Computed values

| Compound | Space group | Case | Theory | Remark | Result | lab value |
|---|---|---|---|---|---|---|
| SnAg2GeCl6 | R3, #146 | - | GGA-PBEsol | - | static dielectric constant κ 14.6 | - |
| AlInP2 | P3m1, #156 | under an applied pressure of 1 GPa | r²SCAN | - | lowest Γ-point phonon frequency excluding acoustic modes (imaginary reported as negative) 79.57 cm^-1; directionally averaged lattice thermal conductivity κ_L at room temperature 45.10 W/mK; κ_L perpendicular to c at room temperature 51.23 W/mK; lattice thermal conductivity parallel to c (300 K) 32.85 W/mK; direction-averaged lattice contribution to the thermal conductivity at room temperature with every element isotopically pure 45.29 W/mK | - |
| Ge7C3 | Imm2, #44 | - | HSE | - | mean atomic volume 15.8 Å³ per atom | - |
| Al3PtSr | I4mm, #107 | - | GGA-PBEsol | - | enthalpy of formation -0.66 eV/atom | - |
| Zn2Cd2TeS3 | Cm, #8 | - | GGA-PBEsol | - | bulk modulus 61 GPa | - |
| ZrCdRb2O4 | I-4, #82 | - | HSE | - | enthalpy of formation -2.10 eV/atom | - |
| MnAlSi | Pnma | - | HSEsol | doubtful | hole effective mass (harmonic mean over directions) 0.997 m_e | - |
| Cs3Ta2BiO9 | P-3m1 | - | r²SCAN | - | electron band mass 0.42 m_e | - |
| CaPdAg | Imma | on the lattice of CaPdCu | HSE | - | electronic density of states near the Fermi level (within about 0.2 eV) 0.254 states/eV per atom | - |
| CaLiBN2 | I-4m2, #119 | - | r²SCAN | - | enthalpy of formation -1.15 eV/atom | - |
| orthorhombic calcium dichloride | Pnnm, #58 | - | r2SCAN+D3(BJ) | - | calculated lowest direct bandgap 6.040 eV | band gap 10.5 eV (single crystal, XPS and quantum yield) |
| AlInSb2 | P-4m2, #115 | - | DFT-LDA | - | mean atomic volume 30.9 Å³ per atom | - |
| ZnIn2SnP4 | I-42m | - | GGA-PBEsol | - | hole effective mass (harmonic mean over directions) 0.128 m_e; Voigt–Reuss–Hill shear modulus 35.83 GPa; Hill Young's modulus E_H 91.74 GPa; second-order elastic constant C11 100.1 GPa; second-order elastic constant C12 53.58 GPa | - |
| Sr8SbAs3 | Amm2 | - | r²SCAN | - | mean atomic volume 34.2 Å³ per atom | - |
| ScYSe2 | P4/mmm, #123 | - | DFT-LDA | - | enthalpy of formation -1.80 eV/atom | - |
| CdLiCsS2 | I-4m2, #119 | - | RS-DDH | - | calculated VBM–CBM gap 3.65 eV | - |
| ZnMgSi2O6 | I222, #23 | - | TASK | - | electron band mass 0.55 m_e | - |
| CaLaPd2As2 | P-3m1 | - | r²SCAN | without LO-TO splitting | ω_max(Γ) 222 cm^-1 | - |
| SiPtO4 | I4_1md, #109 | - | GGA-PBEsol | - | lowest Γ-point phonon frequency excluding acoustic modes (imaginary reported as negative) 101.3 cm^-1 | - |
| Li2RbCsI4 | Imm2, #44 | (100) in-plane biaxial strain of -1% | rSCAN | - | mean atomic volume 41.3 Å³ per atom | - |
| hafnium zirconate (HfZrO4) | Cmmm, #65 | (100) in-plane biaxial strain of +1.5% | r²SCAN | - | unit-cell parameter a 6.801 Å; b-axis lattice constant 6.961 Å; unit-cell parameter c 3.281 Å; density 7.135 g/cm^3; mean nearest-neighbor separation 2.093 Å; shortest Hf–X distance (X in the first shell) 2.073 Å | - |
| MgZn2As2 | P-3m1 | - | SevenNet-l3i5 (machine-learned potential) | - | enthalpy of formation -0.33 eV/atom | - |
| Re3S3Se2Te | P3m1, #156 | - | HSE06+D3(BJ) | - | calculated VBM–CBM gap 0.00 eV | - |
| HfZr2SSe5 | P3m1 | - | PET-OMat-S (machine-learned potential) | doubtful: it includes the strain energy of another functional's geometry | enthalpy of formation -1.38 eV/atom | - |